First-principles data

We ran PBEsol on HSE06 geometries on the point defect Ir_Al in α-Al₂O₃ (R3̄c) (charge -2, spin 1, about C3 symmetry, nucleus: Ir with 6 O at 2.13 to 2.32 Å, part of the defect and with the most spin) (remark: transition-metal guests' couplings missed their lab check; this charge is never the stable one; much of the isotropic part may be the PAW potential's error; the PAW potential made test molecules' isotropic parts too large; the orbital term is left out, and may be large; the isotropic part lacks core polarization) and found that its isotropic hyperfine constant a_iso of iridium-193 is -82.0 MHz.